Calculated properties

cubic CdTe, F_Te, charge +1, atom: Cd with 1 F at 2.22 Å and 3 Te at 2.82 to 2.89 Å, 2.2 Å from the defect
functional: r2SCAN ΔSCF
remark: such values missed their lab check, which had only other elements
core-level Cd 3d binding-energy shift (relative to the perfect crystal): 0.29 eV
initial-state part of the Cd 3d shift (relative to the perfect crystal): 0.06 eV
final-state (screening) part of the Cd 3d shift (relative to the perfect crystal): 0.23 eV